DFT results

HSEsol gives CuPN2 (I-42d) a threshold energy for strong absorption (10 per micrometer) of 4.639 eV, a 589 nm reflectivity of 16.00 %, a refractive index at 589 nm of 2.333, an imaginary refractive index (589 nm) of 0.000, a refractive index at 193 nm of 2.585 and an imaginary refractive index (193 nm) of 0.955.
HSE06 gives Ba2Lu2O5 (C2/m) a threshold energy for strong absorption (10 per micrometer) of 5.605 eV, a 589 nm reflectivity of 10.15 %, a refractive index at 589 nm of 1.935, an imaginary refractive index (589 nm) of 0.000, a refractive index at 193 nm of 2.481 and an imaginary refractive index (193 nm) of 0.472.